Task: estimate the G0W0@ωB97X-D3(BJ)//ωB97X-D3(BJ) result for gaseous Pt(CO)2(NH3) (name: amminedicarbonylplatinum) (remark: not checked against measurements).
Answer: ionisation energy of occupied level 7, counted from the highest, degenerate levels grouped 15.2 eV, ionisation energy of occupied level 8, counted from the highest, degenerate levels grouped 16.2 eV, ionisation energy of occupied level 9, counted from the highest, degenerate levels grouped 18.1 eV, ionisation energy of occupied level 10, counted from the highest, degenerate levels grouped 18.3 eV, ionisation energy of occupied level 11, counted from the highest, degenerate levels grouped 18.6 eV and ionisation energy of occupied level 12, counted from the highest, degenerate levels grouped 29.1 eV

Q: What does G0W0@ωB97X-D3(BJ)//ωB97X-D3(BJ) give for gaseous [CuI]2 (name: copper monoiodide dimer) (remark: not checked against measurements)?
A: The ionisation energy of occupied level 7, counted from the highest, degenerate levels grouped is 10.3 eV, the ionisation energy of occupied level 8, counted from the highest, degenerate levels grouped is 10.4 eV, the ionisation energy of occupied level 9, counted from the highest, degenerate levels grouped is 10.9 eV, the ionisation energy of occupied level 10, counted from the highest, degenerate levels grouped is 11.2 eV, the ionisation energy of occupied level 11, counted from the highest, degenerate levels grouped is 11.6 eV and the ionisation energy of occupied level 12, counted from the highest, degenerate levels grouped is 11.9 eV.

Q: What does G0W0@ωB97X-D3(BJ)//ωB97X-D3(BJ) give for gaseous TaHF3 (name: trifluorohydridotantalum) (remark: not checked against measurements)?
A: The ionisation energy of occupied level 7, counted from the highest, degenerate levels grouped is 16.7 eV, the ionisation energy of occupied level 8, counted from the highest, degenerate levels grouped is 17.5 eV, the ionisation energy of occupied level 9, counted from the highest, degenerate levels grouped is 36.3 eV and the ionisation energy of occupied level 10, counted from the highest, degenerate levels grouped is 37.1 eV.

Q: What does G0W0@ωB97X-D3(BJ)//ωB97X-D3(BJ) give for gaseous GaMe(dmae) (name: (2-dimethylaminoethoxo)(methyl)gallium) (remark: not checked against measurements)?
A: The ionisation energy of occupied level 7, counted from the highest, degenerate levels grouped is 10.4 eV, the ionisation energy of occupied level 8, counted from the highest, degenerate levels grouped is 11.6 eV, the ionisation energy of occupied level 9, counted from the highest, degenerate levels grouped is 12.0 eV, the ionisation energy of occupied level 10, counted from the highest, degenerate levels grouped is 13.1 eV, the ionisation energy of occupied level 11, counted from the highest, degenerate levels grouped is 13.4 eV and the ionisation energy of occupied level 12, counted from the highest, degenerate levels grouped is 13.4 eV.